Relaxed structures from a DFT study of the reaction O-TaCl4* + AlHMe2 → O-TaHCl3* + AlMe2Cl (ligand swap with a co-reactant; following O-H* + TaCl5 → O-TaCl4* + HCl; the grafted Ta is bonded to one O and one OH of the surface) on α-cristobalite SiO2(101) with 4.9 single silanols per nm²

They can include metastable forms and reference structures, such as a clean host or a free molecule. Learned potentials proposed many of the starting structures, and made any amorphous part.

A slab (AlC2Cl4H22O64Si32Ta), relaxed in r2SCAN+rVV10 with the first 40 atoms held:
126
Lattice="12.8567 0 0 -2.0524 12.6918 0 0 0 27.5" pbc="T T F"
H 7.08 2.814 6
H 3.353 5.987 6
H -0.375 9.16 6
H 8.755 12.333 6
H 1.73 0.184 6.474
H 10.859 3.357 6.474
H 7.132 6.53 6.474
H 3.405 9.703 6.474
O 5.86 1.102 7.332
O 2.133 4.275 7.332
O 11.262 7.448 7.332
O 7.535 10.621 7.332
Si 6.589 2.542 7.355
Si 2.862 5.715 7.355
Si -0.866 8.888 7.355
Si 8.264 12.061 7.355
Si 2.254 0.295 7.843
O 9.267 0.518 7.773
Si 11.383 3.467 7.843
O 5.539 3.691 7.773
Si 7.656 6.64 7.843
O 1.812 6.864 7.773
Si 3.929 9.813 7.843
O 10.941 10.037 7.773
O 0 2.816 7.898
O 9.129 5.989 7.898
O 5.402 9.162 7.898
O 1.675 12.335 7.898
Si 5.232 0.017 8.345
O 2.383 1.84 8.29
Si 1.505 3.19 8.345
O 11.512 5.013 8.29
Si 10.634 6.363 8.345
O 7.785 8.186 8.29
Si 6.907 9.536 8.345
O 4.058 11.358 8.29
O 7.806 2.577 8.414
O 4.078 5.75 8.414
O 0.351 8.923 8.414
O 9.481 12.096 8.414
Si 5.382 4.897 8.847
Si 1.646 8.063 8.847
Si 9.099 1.715 8.858
O 10.408 2.664 8.868
O 6.683 5.851 8.864
O 2.952 9.018 8.864
Si 10.785 11.237 8.856
O -0.777 12.203 8.861
O 5.191 0.691 9.822
O 1.499 3.817 9.83
O 10.652 7.007 9.82
O 7.009 10.164 9.822
O 8.847 1.134 10.349
O 1.421 7.465 10.326
O 5.216 4.339 10.354
O 10.665 10.652 10.358
O 5.584 8.434 11.186
O 1.762 11.675 11.237
Si 4.601 0.394 11.291
O 0.099 2.175 11.327
Si 0.869 3.597 11.298
O 9.385 5.241 11.277
Si 10.057 6.719 11.29
Si 6.368 9.846 11.257
O 5.296 11.018 11.559
O -0.127 4.802 11.668
O 8.975 7.864 11.66
O 3.593 1.541 11.825
Si 1.973 7.657 11.834
Si 9.393 1.249 11.872
Si 5.759 4.534 11.869
Si -1.735 10.852 11.903
O 10.872 0.618 11.958
O 3.453 7.02 11.952
O 7.232 3.929 12.067
O 2.123 9.231 12.178
O -0.254 10.27 12.212
O 5.837 0.348 12.329
O 9.519 2.79 12.33
O 2.103 3.653 12.349
O 5.829 6.079 12.323
Si 4.969 7.441 12.304
O -1.651 12.417 12.294
Si 12.373 1.074 12.364
Si 8.782 4.228 12.397
O 11.244 6.831 12.373
O 7.486 9.865 12.414
Si 1.311 10.604 12.366
Si 5.052 12.133 12.689
O 8.396 0.394 12.849
Si 3.404 2.829 12.778
O 4.74 3.711 12.812
Si -0.333 5.945 12.813
O 0.981 6.899 12.848
Si 8.824 9.016 12.801
O 10.067 10.05 12.816
O 5.109 8.272 13.704
O 12.463 1.779 13.814
O 1.755 11.26 13.805
O 8.951 4.909 13.861
H 4.969 10.311 14.018
O 4.615 11.225 14.039
H 9.848 4.945 14.224
O -0.719 5.316 14.241
H 3.161 5.796 14.309
O 8.697 8.377 14.273
O 3.067 2.413 14.352
H 8.483 7.443 14.351
H 4.697 7.877 14.485
H 12.391 1.275 14.626
H -0.075 4.728 14.708
H 3.728 1.811 14.768
H 4.554 5.197 15.236
C 3.473 5.369 15.267
Cl 5.406 0.855 15.381
H 0.892 3.836 15.394
Cl 2.568 8.92 15.382
Ta 2.737 11.246 15.441
Al 2.471 3.731 15.725
H 3.281 6.123 16.038
Cl 0.971 11.619 16.796
Cl 4.381 10.945 17.061
H 2.379 1.802 17.447
C 2.889 2.767 17.374
H 3.958 2.581 17.516
H 2.56 3.353 18.238

A slab (AlC2Cl4H22O64Si32Ta), relaxed in r2SCAN+rVV10 with the first 40 atoms held:
126
Lattice="12.8567 0 0 -2.0524 12.6918 0 0 0 27.5" pbc="T T F"
H 7.08 2.814 6
H 3.353 5.987 6
H -0.375 9.16 6
H 8.755 12.333 6
H 1.73 0.184 6.474
H 10.859 3.357 6.474
H 7.132 6.53 6.474
H 3.405 9.703 6.474
O 5.86 1.102 7.332
O 2.133 4.275 7.332
O 11.262 7.448 7.332
O 7.535 10.621 7.332
Si 6.589 2.542 7.355
Si 2.862 5.715 7.355
Si -0.866 8.888 7.355
Si 8.264 12.061 7.355
Si 2.254 0.294 7.843
O 9.266 0.518 7.774
Si 11.383 3.467 7.843
O 5.539 3.691 7.774
Si 7.656 6.64 7.843
O 1.812 6.864 7.774
Si 3.929 9.813 7.843
O 10.942 10.037 7.774
O 0 2.816 7.898
O 9.129 5.989 7.898
O 5.402 9.162 7.898
O 1.675 12.335 7.898
Si 5.232 0.017 8.345
O 2.383 1.84 8.29
Si 1.505 3.19 8.345
O 11.512 5.013 8.29
Si 10.634 6.363 8.345
O 7.785 8.186 8.29
Si 6.907 9.536 8.345
O 4.058 11.358 8.29
O 7.806 2.577 8.414
O 4.078 5.75 8.414
O 0.351 8.923 8.414
O 9.48 12.096 8.414
Si 9.107 1.719 8.849
Si 1.648 8.063 8.847
Si 10.776 11.24 8.844
O 10.408 2.675 8.864
Si 5.378 4.893 8.853
O 6.68 5.849 8.864
O 2.95 9.021 8.867
O -0.771 12.187 8.866
O 5.257 0.626 9.845
O 1.545 3.834 9.823
O 10.652 7.012 9.823
O 6.94 10.158 9.833
O 8.927 1.131 10.342
O 1.431 7.473 10.334
O 10.54 10.666 10.331
O 5.198 4.317 10.35
O 0.175 2.106 11.227
Si 4.662 0.382 11.323
Si 0.918 3.543 11.277
O 9.279 5.323 11.268
Si 10.038 6.751 11.29
O 5.508 8.507 11.287
Si 6.318 9.908 11.298
O 1.833 11.648 11.325
O -0.134 4.708 11.649
O 5.311 11.123 11.647
O 3.643 1.572 11.701
O 9.013 7.936 11.675
Si 9.482 1.337 11.849
Si 1.976 7.608 11.849
Si 11.101 10.833 11.835
Si 5.735 4.507 11.868
O -0.288 10.154 11.918
O 10.95 0.694 12.03
O 7.204 3.868 12.049
O 3.456 6.993 11.983
O 9.608 2.898 12.226
Si 12.488 1.063 12.345
O 5.857 6.068 12.266
O 2.097 9.174 12.271
Si 1.225 10.523 12.298
O -1.568 12.382 12.254
O 5.837 0.38 12.432
O 2.094 3.573 12.384
Si 8.738 4.255 12.365
O 11.239 6.767 12.373
Si 4.973 7.412 12.36
O 7.488 9.912 12.411
O 8.459 0.568 12.838
Si 3.42 2.75 12.798
O 4.706 3.726 12.841
Si -0.339 5.865 12.766
O 0.974 6.81 12.827
Si 8.823 9.082 12.811
O 10.092 10.082 12.836
Si 5.139 12.26 12.787
O -0.208 1.743 13.814
O 1.297 11.117 13.834
O 8.855 4.873 13.858
O 5.155 7.97 13.873
H 4.705 8.779 14.138
H 9.741 5.031 14.205
O -0.704 5.202 14.206
O 4.927 11.569 14.242
H 0.586 1.512 14.311
O 3.078 2.144 14.263
O 8.703 8.469 14.301
H -0.322 4.341 14.405
H 7.966 7.877 14.474
H 3.763 1.717 14.785
H 5.661 11.59 14.858
Cl -0.438 8.976 15.013
Ta 1.091 10.921 15.669
Cl -0.846 12.178 15.922
Cl 2.762 9.344 16.002
Cl 2.374 12.595 16.565
H 9.696 8.958 17.177
Al -0.642 8.794 17.275
H 0.46 10.154 17.291
H 1.25 7.061 17.369
H -0.308 6.334 17.759
C 10.455 9.393 17.835
H 10.338 10.476 17.784
C 0.312 7.225 17.902
H 10.226 9.076 18.856
H 0.54 7.287 18.969

A slab (Cl4H15O64Si32Ta), relaxed in r2SCAN+rVV10 with the first 40 atoms held:
116
Lattice="12.8567 0 0 -2.0524 12.6918 0 0 0 27.5" pbc="T T F"
H 7.08 2.814 6
H 3.353 5.987 6
H -0.375 9.16 6
H 8.755 12.333 6
H 1.73 0.184 6.474
H 10.859 3.357 6.474
H 7.132 6.53 6.474
H 3.405 9.703 6.474
O 5.86 1.102 7.332
O 2.133 4.275 7.332
O 11.262 7.448 7.332
O 7.535 10.621 7.332
Si 6.589 2.542 7.355
Si 2.862 5.715 7.355
Si -0.866 8.888 7.355
Si 8.264 12.061 7.355
Si 2.254 0.294 7.843
O 9.266 0.518 7.774
Si 11.383 3.467 7.843
O 5.539 3.691 7.774
Si 7.656 6.64 7.843
O 1.812 6.864 7.774
Si 3.929 9.813 7.843
O 10.942 10.037 7.774
O 0 2.816 7.898
O 9.129 5.989 7.898
O 5.402 9.162 7.898
O 1.675 12.335 7.898
Si 5.232 0.017 8.345
O 2.383 1.84 8.29
Si 1.505 3.19 8.345
O 11.512 5.013 8.29
Si 10.634 6.363 8.345
O 7.785 8.186 8.29
Si 6.907 9.536 8.345
O 4.058 11.358 8.29
O 7.806 2.577 8.414
O 4.078 5.75 8.414
O 0.351 8.923 8.414
O 9.48 12.096 8.414
Si 1.648 8.063 8.848
Si 10.778 11.239 8.846
Si 9.108 1.719 8.852
O 10.408 2.676 8.863
Si 5.377 4.893 8.855
O 6.68 5.848 8.864
O 2.95 9.021 8.866
O -0.772 12.19 8.865
O 5.247 0.623 9.847
O 1.536 3.848 9.814
O 10.642 7.01 9.823
O 6.943 10.168 9.825
O 8.94 1.136 10.349
O 1.438 7.47 10.335
O 10.563 10.663 10.336
O 5.187 4.331 10.358
O 0.13 2.154 11.228
Si 4.638 0.415 11.325
Si 0.881 3.588 11.258
O 9.229 5.362 11.284
Si 10.005 6.782 11.288
O 5.468 8.533 11.264
Si 6.292 9.927 11.275
O 1.776 11.702 11.361
O -0.155 4.772 11.61
O 8.995 7.986 11.647
O 5.28 11.149 11.592
O 3.637 1.631 11.675
Si 9.452 1.366 11.87
Si 5.7 4.539 11.883
Si 1.957 7.645 11.856
Si 11.084 10.862 11.852
O 3.431 7.025 12.036
O -0.311 10.188 12.015
O 10.922 0.744 12.108
O 7.163 3.897 12.085
O 9.562 2.931 12.228
O 2.086 9.218 12.232
O -1.596 12.424 12.227
O 5.823 6.101 12.274
Si 1.215 10.563 12.348
O 5.815 0.408 12.436
Si 12.472 1.107 12.358
O 2.053 3.623 12.37
Si 8.7 4.29 12.384
O 11.197 6.798 12.38
Si 4.955 7.456 12.366
O 7.444 9.935 12.402
O 8.408 0.594 12.838
Si 3.376 2.794 12.775
Si -0.369 5.905 12.752
O 0.926 6.875 12.833
Si 8.787 9.116 12.799
O 10.047 10.128 12.838
Si 5.113 12.258 12.752
O 4.657 3.772 12.857
O -0.165 1.774 13.829
O 8.824 4.899 13.878
O 5.174 8.052 13.86
O 1.34 11.094 13.894
H 4.97 8.978 14.034
O 4.97 11.405 14.133
H 0.738 1.749 14.174
O 2.979 2.16 14.219
H 9.707 5.092 14.216
O -0.716 5.206 14.177
H -0.371 4.322 14.341
O 8.663 8.488 14.279
H 7.894 7.943 14.468
H 3.629 1.638 14.702
H 5.081 11.859 14.971
Cl 2.062 8.799 15.597
Cl -1.051 11.135 15.629
Ta 1.196 10.89 15.766
Cl 4.61 0.042 16.074
Cl 1.074 10.66 18.082

A slab (Cl3H16O64Si32Ta), relaxed in r2SCAN+rVV10 with the first 40 atoms held:
116
Lattice="12.8567 0 0 -2.0524 12.6918 0 0 0 27.5" pbc="T T F"
H 7.08 2.814 6
H 3.353 5.987 6
H -0.375 9.16 6
H 8.755 12.333 6
H 1.73 0.184 6.474
H 10.859 3.357 6.474
H 7.132 6.53 6.474
H 3.405 9.703 6.474
O 5.86 1.102 7.332
O 2.133 4.275 7.332
O 11.262 7.448 7.332
O 7.535 10.621 7.332
Si 6.589 2.542 7.355
Si 2.862 5.715 7.355
Si -0.866 8.888 7.355
Si 8.264 12.061 7.355
Si 2.254 0.294 7.843
O 9.266 0.518 7.774
Si 11.383 3.467 7.843
O 5.539 3.691 7.774
Si 7.656 6.64 7.843
O 1.812 6.864 7.774
Si 3.929 9.813 7.843
O 10.942 10.037 7.774
O 0 2.816 7.898
O 9.129 5.989 7.898
O 5.402 9.162 7.898
O 1.675 12.335 7.898
Si 5.232 0.017 8.345
O 2.383 1.84 8.29
Si 1.505 3.19 8.345
O 11.512 5.013 8.29
Si 10.634 6.363 8.345
O 7.785 8.186 8.29
Si 6.907 9.536 8.345
O 4.058 11.358 8.29
O 7.806 2.577 8.414
O 4.078 5.75 8.414
O 0.351 8.923 8.414
O 9.48 12.096 8.414
Si 9.098 1.718 8.847
Si 5.382 4.896 8.845
O 10.409 2.665 8.865
O 6.682 5.85 8.864
Si 1.65 8.068 8.862
O 2.956 9.017 8.863
Si 10.774 11.236 8.854
O -0.774 12.187 8.867
O 5.293 0.633 9.834
O 10.673 7.006 9.82
O 6.937 10.18 9.82
O 1.561 3.761 9.865
O 8.809 1.157 10.327
O 5.203 4.327 10.346
O 10.538 10.654 10.343
O 1.453 7.545 10.382
O 0.088 2.074 11.24
O 9.272 5.267 11.194
O 5.49 8.488 11.208
O 1.792 11.617 11.201
Si 4.648 0.332 11.275
Si 0.906 3.466 11.313
Si 10.021 6.701 11.259
Si 6.277 9.905 11.26
O 3.619 1.537 11.609
O 8.963 7.861 11.622
O 5.254 11.096 11.619
O -0.071 4.698 11.673
Si 9.352 1.319 11.839
O 10.808 0.646 11.91
Si 5.707 4.548 11.866
Si 1.922 7.712 11.928
Si 11.009 10.814 11.882
O -0.347 10.243 12.041
O 7.172 3.932 12.114
O 3.407 7.119 12.13
Si 12.302 1.061 12.34
O 9.532 2.869 12.259
O 5.785 6.102 12.278
Si 1.176 10.65 12.347
O -1.792 12.359 12.337
O 5.767 0.33 12.433
Si 8.732 4.264 12.354
O 11.194 6.707 12.369
Si 4.956 7.485 12.369
O 1.997 9.263 12.399
O 7.444 9.891 12.375
O 2.043 3.387 12.487
Si 3.461 2.667 12.739
O 8.337 0.564 12.834
O 4.655 3.744 12.801
Si -0.352 5.851 12.776
Si 8.731 8.995 12.757
O 10.026 9.959 12.836
Si 5.067 12.196 12.8
O 0.904 6.866 12.857
O 1.322 11.485 13.747
H 1.823 0.627 13.798
O 12.295 1.844 13.76
O 8.955 4.974 13.803
O 5.157 8.195 13.819
O 3.576 1.914 14.227
H 9.852 4.924 14.164
O -0.725 5.156 14.199
H 6.06 8.214 14.167
O 8.349 8.286 14.17
O 4.96 11.494 14.245
H -0.409 4.257 14.345
H 8.689 7.399 14.33
H 4.756 10.553 14.287
H -0.034 1.532 14.509
H 4.342 2.19 14.753
Ta 0.657 12.622 15.106
Cl -0.539 10.887 15.979
Cl 4.652 0.304 16.312
Cl 1.313 1.428 16.3
